Simulation summary

CaSrGeO4 in Cmcm was studied in mBJ, where its me* equals 0.49 m₀.
Within r²SCAN, YSeS in Cm is found to have a me* of 0.42 m₀.